{"formula": "ZnHg2SeTe2", "sg": "Imm2", "xc": "Stillinger-Weber (force field)", "K_0 [GPa]": 49}
{"formula": "AgKF2", "sg": "P63/mmc", "case": "-1.5% biaxial strain in the (11-20) plane", "xc": "vdW-DF-cx", "volume [Å³ per atom]": 16}
{"formula": "La2O3", "sg": "R-3c", "xc": "HSE06", "theoretical electronic band gap [eV]": 5.2, "experimental value": "La2O3 (P-3m1): band gap 6.0 eV"}
{"formula": "Ni3Mo4", "sg": "P6/mmm", "xc": "BLYP", "remark": "doubtful: it includes the strain energy of another functional's geometry", "heat of formation [eV per atom]": 0.1}
{"formula": "Zn3PbSe2STe", "sg": "Cm", "xc": "PBEsol", "average electron effective mass [m0]": 0.23}
{"formula": "LiPt2B", "sg": "P-3m1", "xc": "HSE06", "theoretical electronic band gap [eV]": 0.0}
{"formula": "SnAgF6", "sg": "P-1", "case": "-1.5% biaxial strain in the (001) plane", "xc": "PBEsol+D3(BJ)", "density of electronic states g(E) within roughly 0.2 eV on either side of the Fermi level [states/eV per atom]": 0.641}
{"formula": "HfMnO3", "sg": "R-3", "xc": "PBEsol", "remark": "doubtful", "average electron effective mass [m0]": 2.74}
{"formula": "Ba3As2Bi", "sg": "P-62m", "xc": "HSE06", "theoretical electronic band gap [eV]": 0.7}
{"formula": "AgInSn", "sg": "Amm2", "xc": "LDA", "density of electronic states g(E) within roughly 0.2 eV on either side of the Fermi level [states/eV per atom]": 0.414, "mean Fermi velocity ⟨v_F⟩ [10⁵ m/s]": 9.733}
{"formula": "CaY2O4", "sg": "Cmcm", "xc": "PBEsol", "heat of formation [eV per atom]": -3.4}
{"formula": "Zn6HgCdS8", "sg": "P3m1", "xc": "PBEsol", "remark": "without LO-TO splitting", "highest Γ-point phonon frequency [cm^-1]": 343}
{"formula": "Zn3SeTe2", "sg": "Pmm2", "xc": "Stillinger-Weber (force field)", "volume [Å³ per atom]": 26}
{"formula": "SnAl3Ru4", "sg": "Pmmm", "case": "on the lattice of Ru4Al3Ge", "xc": "HISS+SOC", "theoretical electronic band gap [eV]": 0.0}
{"formula": "Ga6InAs5Sb2", "sg": "Imm2", "xc": "r²SCAN+rVV10+SOC", "heat of formation [eV per atom]": -0.3}
{"formula": "SrGa2Se2Te2", "sg": "Cccm", "xc": "HSE06", "transverse elastic wave velocity in the polycrystal [km/s]": 1.781, "Debye characteristic temperature from elastic data [K]": 188.2}